First-principles data

InBiK2Br6 in No. 146 / r²SCAN+rVV10 / conduction-band effective mass parallel to the ab plane 0.93 mₑ / electron effective mass along c 0.71 mₑ
AlNa3F7 in No. 2 / r²SCAN / me* along [111] 12 mₑ
C26H18Cl6FeN10S2 in P-1 / r²SCAN+rVV10 / me* at 3° from [1−10] 1.6 mₑ / me* at 4° from [110] 4.9 mₑ
V3Rb4F10 in No. 139 / r²SCAN+U / conduction-band effective mass parallel to the ab plane 0.54 mₑ / electron effective mass along c 1.2 mₑ
C11H12N2O3S in P-1 / r²SCAN+rVV10 / me* at 9° from [110] 9.5 mₑ / me* at 29° from [1−10] 24 mₑ
RbBi2SeO3F5 in No. 14 / r²SCAN / effective electron mass in the b direction 1.1 mₑ / effective electron mass along a* 1.6 mₑ / electron effective mass along c 2.2 mₑ
AmRb3O4 in No. 13 / r²SCAN / electron effective mass me* at 3° from c 2.2 mₑ / electron mass in a direction 3° away from the perpendicular to the b–c plane 8.8 mₑ
C6H6ClN3O2 in Pc / r²SCAN+rVV10 / effective electron mass at 12° to the ab-plane normal 2.4 mₑ / effective electron mass at 12° to the a direction 17 mₑ
CsGaBiH in P3m1 / r²SCAN+rVV10 / conduction-band effective mass parallel to the ab plane 0.015 mₑ / electron effective mass along c 0.54 mₑ
TlKCs2O3 in No. 12 / r²SCAN+rVV10 / me* at 8° from [101] 0.46 mₑ / effective electron mass in the b direction 0.51 mₑ / me* along [10−1] 0.64 mₑ
Co2K3O4 in No. 15 / r²SCAN+U / electron effective mass me* at 4° from c 1.3 mₑ / electron mass in a direction 4° away from the perpendicular to the b–c plane 2.2 mₑ
CdNa3SbSe4 in No. 14 / r²SCAN+rVV10 / electron effective mass me* at 2° from c 0.21 mₑ / electron mass in a direction 2° away from the perpendicular to the b–c plane 1.4 mₑ / effective electron mass in the b direction 2.8 mₑ
CdCs2Br3Cl in No. 71 / r²SCAN+rVV10 / effective electron mass in the b direction 0.38 mₑ / conduction-band effective mass along a 0.43 mₑ / electron effective mass along c 0.75 mₑ
K5Se3 in No. 87 / r²SCAN+rVV10 / electron effective mass along c 0.15 mₑ
Gd6OsO12 in R-3 / r²SCAN / conduction-band effective mass parallel to the ab plane 9.8 mₑ / electron effective mass along c 5.7 mₑ
C4H5O2N3 in No. 4 / r²SCAN+rVV10 / effective electron mass in the b direction 1.6 mₑ / conduction-band effective mass along a 1.7 mₑ
C3H7MnNO7 in No. 19 / r²SCAN+U+rVV10 / electron effective mass along c 5.6 mₑ / conduction-band effective mass along a 7.0 mₑ / effective electron mass in the b direction 9.1 mₑ
In2Se3 (indium(III) selenide) in No. 44 / r²SCAN+rVV10 / conduction-band effective mass along a 0.13 mₑ / electron effective mass along c 0.15 mₑ / effective electron mass in the b direction 0.16 mₑ; vs measured: In2Se3 (phase not stated): electron mass 0.24 m_e
ErHoO2S in No. 156 / r²SCAN / conduction-band effective mass parallel to the ab plane 0.62 mₑ / electron effective mass along c 0.82 mₑ
BeZn2MgO4 in No. 121 / r²SCAN / conduction-band effective mass parallel to the ab plane 0.33 mₑ / electron effective mass along c 0.33 mₑ
kappa-sodium disilicate / r²SCAN / effective electron mass in the b direction 0.50 mₑ / conduction-band effective mass along a 0.50 mₑ / electron effective mass along c 0.51 mₑ
AcHgK2F8 in No. 2 / r²SCAN / electron effective mass me* at 10° from c 15 mₑ / electron mass in a direction 10° away from the perpendicular to the b–c plane 24 mₑ
PaPuO6 in I4/m / r²SCAN / conduction-band effective mass parallel to the ab plane 6.0 mₑ
CaSiSe3 in P21/c / r²SCAN+rVV10 / effective electron mass at 14° to the ab-plane normal 0.49 mₑ / effective electron mass in the b direction 1.8 mₑ / effective electron mass at 14° to the a direction 3.4 mₑ